Simulation summary

Compound, Space group, System, Method, Calculated direct band gap [eV]
BaBr6Ca2(11-20) surface, P-31m, t_film = 11.0 Å, HSE06, 5.488